Ti$_5$FeSn$_2$ [Amm2] (at 15 GPa) was studied in GGA-PBEsol, where its computed band gap equals 0.00 eV.
In the lab, GaP0.5As0.5 (alloy, F-43m) shows a band gap of 2.05 eV. CuAu-ordered Ga2AsP [P-4m2] was studied in r²SCAN, where its computed band gap equals 1.55 eV.